Simulation summary

When the CeRuAsO(101) surface (space group No. 129) (d_slab = 10.8 Å) is calculated with DFT (r2SCAN), the electronic density of states near the Fermi level (within about 0.2 eV) is 1.716 states/eV per atom, the spin polarisation of the electronic states near the Fermi level is 83.74 % and the maximum spin magnetic moment on a single atom is 0.665 μ_B.
When the (0001) surface of ScPd3Au3 (space group R-3) (9.3 Å film) is calculated with DFT-LDA, the electronic density of states near the Fermi level (within about 0.2 eV) is 0.443 states/eV per atom.